According to HSE06 on r2SCAN geometries, an In atom (bonded to 5 O; 2.78 Å from the defect) at interstitial H (charge -1; as a hydroxyl; nearest metals Ga at 2.3 Å, In at 2.8 Å, In at 2.9 Å, In at 3.2 Å and In at 3.3 Å) in InGaZnO₄ in the amorphous phase (remark: such values missed their lab check, which had only other elements; a learned potential made the glass; it may ionize in a larger cell; metals trap two of the electrons, and in HSE06 such forms are almost never as stable as charge +1; the sign means little, as η is near 1) has a quadrupole coupling constant C_Q of ¹¹⁵In of 297 MHz.